First-principles data

B for Si in the film (site 3, with 2 Ti and 4 Si as neighbours) at a contact of amorphous Ti0.33Si0.67 on Si, sample 3 by r2SCAN meta-GGA => V_doped − V_undoped -1.15 Å^3, residual energy E_res after removing the dopant 0.0019 eV, absolute value of the volume change that persists after the dopant is removed 0.24 Å^3
P_Si at the a-Ni₀.₅₀Si₀.₅₀/Si contact (plane 2, site 2, 4 Si neighbours, sample 2) by r2SCAN meta-GGA => V_doped − V_undoped -1.38 Å^3, residual energy E_res after removing the dopant 0.0035 eV, absolute value of the volume change that persists after the dopant is removed 0.091 Å^3
sample 4 of the contact of amorphous Ti₀.₃₃(Si,Ge)0.67 on Si₀.₅Ge₀.₅ with Ge replaced by S at plane 4, site 3 (1 Ge and 3 Si neighbours) by r2SCAN meta-GGA => V_doped − V_undoped 1.34 Å^3, residual energy E_res after removing the dopant 0.00068 eV, absolute value of the volume change that persists after the dopant is removed 0.085 Å^3
substitutional As on the Si site (site 1, 4 Ti and 3 Ge neighbors) in the amorphous Ti₀.₆₂(Si,Ge)0.38 contact film on Si₀.₅Ge₀.₅ (sample 3) by r2SCAN meta-GGA => V_doped − V_undoped 1.27 Å^3, residual energy E_res after removing the dopant 6e-05 eV, absolute value of the volume change that persists after the dopant is removed 0.028 Å^3
sample 1 of the contact of amorphous Ti₀.₆₂(Si,Ge)0.38 on Si₀.₅Ge₀.₅ with Ge replaced by B at plane 2, site 2 (2 Ge and 2 Si neighbours) by r2SCAN meta-GGA => V_doped − V_undoped -13.8 Å^3, residual energy E_res after removing the dopant -8e-05 eV, absolute value of the volume change that persists after the dopant is removed 0.19 Å^3
As_Si at the a-Ti₀.₅₀Si₀.₅₀/Si contact (plane 3, site 4, 4 Si neighbours, sample 15) by r2SCAN meta-GGA => V_doped − V_undoped 3.32 Å^3, residual energy E_res after removing the dopant 0.00060 eV, absolute value of the volume change that persists after the dopant is removed 0.20 Å^3
In_Si at the a-Ti₀.₅₀Si₀.₅₀/Si contact (plane 3, site 2, 4 Si neighbours, sample 1) by r2SCAN meta-GGA => V_doped − V_undoped 5.67 Å^3, residual energy E_res after removing the dopant 6e-05 eV, absolute value of the volume change that persists after the dopant is removed 0.030 Å^3
Se_Si at the a-Ni₀.₅₀Si₀.₅₀/Si contact (plane 1, site 1, 4 Si neighbours, sample 3) by r2SCAN meta-GGA => V_doped − V_undoped 5.57 Å^3, residual energy E_res after removing the dopant 0.0015 eV, absolute value of the volume change that persists after the dopant is removed 0.41 Å^3
Si-site As at the junction of amorphous Co₀.₅₀Si₀.₅₀ with Si (sample no. 2, layer 1, site no. 1, local environment: 1 Co, 3 Si) by r2SCAN meta-GGA => V_doped − V_undoped 4.09 Å^3, residual energy E_res after removing the dopant 0.00060 eV, absolute value of the volume change that persists after the dopant is removed 0.059 Å^3
Si-site C at the junction of amorphous Co₀.₅₀Si₀.₅₀ with Si (sample no. 4, layer 1, site no. 3, local environment: 3 Co, 2 Si) by r2SCAN meta-GGA => V_doped − V_undoped -13.8 Å^3, residual energy E_res after removing the dopant -0.021 eV, absolute value of the volume change that persists after the dopant is removed 0.65 Å^3
a-Ti₀.₃₃(Si,Ge)0.67/Si₀.₅Ge₀.₅ contact sample 4 with Al incorporated on Ge site 4 (layer 3, neighbouring atoms: 1 Ti, 1 Ge, 3 Si) by r2SCAN meta-GGA => V_doped − V_undoped 1.37 Å^3, residual energy E_res after removing the dopant 0.00049 eV, absolute value of the volume change that persists after the dopant is removed 0.13 Å^3
Ga_Si at the a-Ti₀.₃₃Si₀.₆₇/Si contact (plane 2, site 2, 4 Si neighbours, sample 4) by r2SCAN meta-GGA => V_doped − V_undoped 1.14 Å^3, residual energy E_res after removing the dopant 0.0012 eV, absolute value of the volume change that persists after the dopant is removed 0.0091 Å^3
P substituting for Ge in the amorphous layer at the Ti₀.₅₀(Si,Ge)0.50/Si₀.₅Ge₀.₅ interface (site 6, coordinated by 7 Ti, 1 Ge and 1 Si, sample 4) by r2SCAN meta-GGA => V_doped − V_undoped 0.234 Å^3, residual energy E_res after removing the dopant 0.00086 eV, absolute value of the volume change that persists after the dopant is removed 0.19 Å^3
Si-site Al at the junction of amorphous Co₀.₅₀Si₀.₅₀ with Si (sample no. 1, layer 2, site no. 4, local environment: 2 Co, 3 Si) by r2SCAN meta-GGA => V_doped − V_undoped 3.56 Å^3, residual energy E_res after removing the dopant -9e-05 eV, absolute value of the volume change that persists after the dopant is removed 0.0042 Å^3
a-Ti₀.₃₃(Si,Ge)0.67/Si₀.₅Ge₀.₅ contact sample #2 with Sb_Ge at film site #1 (1 Ti + 4 Ge coordination) by r2SCAN meta-GGA => V_doped − V_undoped 5.04 Å^3, residual energy E_res after removing the dopant -0.00077 eV, absolute value of the volume change that persists after the dopant is removed 0.067 Å^3
P for Si in plane 3 (site 1, with 4 Si as neighbours) at a contact of amorphous Ti0.33Si0.67 on Si, sample 3 by r2SCAN meta-GGA => V_doped − V_undoped -2.24 Å^3, residual energy E_res after removing the dopant 0.00054 eV, absolute value of the volume change that persists after the dopant is removed 0.25 Å^3
Si-site Se at the junction of amorphous Mo₀.₃₃Si₀.₆₇ with Si (sample no. 1, layer 1, site no. 2, local environment: 2 Mo, 3 Si) by r2SCAN meta-GGA => V_doped − V_undoped 10.9 Å^3, residual energy E_res after removing the dopant -0.019 eV, absolute value of the volume change that persists after the dopant is removed 2.1 Å^3
Sn_Si at the a-Mo₀.₃₃Si₀.₆₇/Si contact (plane 3, site 2, 4 Si neighbours, sample 2) by r2SCAN meta-GGA => V_doped − V_undoped 6.62 Å^3, residual energy E_res after removing the dopant 6e-05 eV, absolute value of the volume change that persists after the dopant is removed 0.30 Å^3
amorphous Ti₀.₅₀(Si,Ge)0.50 contact on Si₀.₅Ge₀.₅ (sample 17) with C in place of the plane-1 Si atom at site 1 (adjacent to 1 Ti, 1 Ge and 3 Si) by r2SCAN meta-GGA => V_doped − V_undoped -16.4 Å^3, residual energy E_res after removing the dopant 0.00046 eV, absolute value of the volume change that persists after the dopant is removed 0.35 Å^3
a-Mo₀.₃₃Si₀.₆₇/Si contact sample 3 with interstitial In in the film (site 2, neighbors: 1 Mo, 7 Si) by r2SCAN meta-GGA => V_doped − V_undoped 9.14 Å^3, residual energy E_res after removing the dopant 0.00015 eV, absolute value of the volume change that persists after the dopant is removed 0.044 Å^3
Ga_Si at the a-Zr₀.₅₀Si₀.₅₀/Si contact (plane 2, site 3, 4 Si neighbours, sample 1) by r2SCAN meta-GGA => V_doped − V_undoped -0.987 Å^3, residual energy E_res after removing the dopant 0.00068 eV, absolute value of the volume change that persists after the dopant is removed 0.14 Å^3
tin replacing silicon at site 1 (surrounded by 1 Ge and 3 Si) in atomic layer 4 of sample 4 of an amorphous Ti₀.₃₃(Si,Ge)0.67 contact on Si₀.₅Ge₀.₅ by r2SCAN meta-GGA => V_doped − V_undoped 7.48 Å^3, residual energy E_res after removing the dopant 0.00022 eV, absolute value of the volume change that persists after the dopant is removed 0.025 Å^3
Ga substituting for Si in the amorphous Ti₀.₅₀(Si,Ge)0.50 film of a contact to Si₀.₅Ge₀.₅ (sample 7, site 11, 7 Ti and 2 Si neighbors) by r2SCAN meta-GGA => V_doped − V_undoped 1.99 Å^3, residual energy E_res after removing the dopant -0.00028 eV, absolute value of the volume change that persists after the dopant is removed 0.29 Å^3
Si-site Al at the junction of amorphous Ti₀.₅₀Si₀.₅₀ with Si (sample no. 7, layer 2, site no. 3, local environment: 1 Ti, 4 Si) by r2SCAN meta-GGA => V_doped − V_undoped 0.803 Å^3, residual energy E_res after removing the dopant 0.00078 eV, absolute value of the volume change that persists after the dopant is removed 0.10 Å^3